First-principles data

Calculations on HgP2H4 (Cc) with r2SCAN meta-GGA yield a distance between the nearest phosphorus and hydrogen atoms of 1.42 Å and a distance between the nearest mercury and hydrogen atoms of 3.07 Å. With r²SCAN+rVV10, we obtain for (NH4)2PuCl6 (Fm-3m) a N 2p electron count per atom (filled states) of 4.2, a nitrogen 2p band centre (filled states only, valence band top at zero) of -8.81 eV, a H 1s electron count per atom (filled states) of 0.4, a hydrogen 1s band centre (filled states only, valence band top at zero) of -8.81 eV, a Pu 6d electron count per atom (filled states) of 1.6 and a plutonium 6d band centre (filled states only, valence band top at zero) of -3.03 eV. Calculations on BaZn3Ga4 (P4/mmm) with r2SCAN meta-GGA yield a Zn–Zn nearest-neighbor distance of 2.58 Å, a distance between the nearest zinc and gallium atoms of 2.62 Å and a distance between the nearest barium and zinc atoms of 3.40 Å. Calculations on Sc5Ag4Si6 (Immm) with r2SCAN meta-GGA yield a ⟨V_Bader⟩(Sc) of 11.7 Å³, a ⟨V_Bader⟩(Ag) of 20.4 Å³ and a ⟨V_Bader⟩(Si) of 20.7 Å³. With r²SCAN+U, we obtain for CaMoF5 (P2_1/c) a cell volume per atom of 15.4 A^3/atom. With r²SCAN+rVV10, we obtain for C12H19Ga (P-1) an electron effective mass for density of states calculations of 5.2 mₑ, a conduction-band effective DOS at room temperature of 3e+20 cm⁻³, an energy separation to the next conduction band of 0.29 eV, an effective mass (holes) of 11 mₑ, a m_h* (DOS) of 9.1 mₑ and a N_V (300 K) of 6.9e+20 cm⁻³. Calculations on HfZrTiNi3PdAs4 (Pm) with r2SCAN meta-GGA yield a ⟨V_Bader⟩(Hf) of 13.3 Å³, a ⟨V_Bader⟩(Zr) of 13.9 Å³, a ⟨V_Bader⟩(Ti) of 10.4 Å³, a ⟨V_Bader⟩(Ni) of 12.8 Å³, a ⟨V_Bader⟩(Pd) of 17.9 Å³ and a ⟨V_Bader⟩(As) of 20.5 Å³. Calculations on Ni9InAl2 (P4/mmm) with r2SCAN meta-GGA yield a Ni 3d projected DOS at the Fermi level (states/eV per Ni atom) of 0.62, an In 5s projected DOS at the Fermi level (states/eV per In atom) of 0.11, an In 5p projected DOS at the Fermi level (states/eV per In atom) of 0.13 and an Al 3p projected DOS at the Fermi level (states/eV per Al atom) of 0.13.